First-principles data

bare W(110) versus amorphous Si3N4 with 4.3 NH2 and 4.3 NH per nm², initial uptake of tetrakis(dimethylamido)hafnium after the inhibitor butanoic acid (100 Pa; a full layer wherever it stays), precursor at 10 Pa | transition-state theory on r2SCAN+rVV10 (no better than guessing on published processes) (remark: this method missed its lab check on sticking probabilities; first steps on ideal surfaces, not a film's selectivity; one patch of a glass that a learned potential made; the slab has a lower form; this approach missed its lab check on selectivity; uptake on Si3N4 may be too low; uptake on W(110) is rough) | log10 of the uptake rate on W(110) over that on Si3N4 (150 °C) 51.3 | log10 of the uptake rate on W(110) over that on Si3N4 (250 °C) 41.5 | log10 of the uptake rate on W(110) over that on Si3N4 (350 °C) 34.8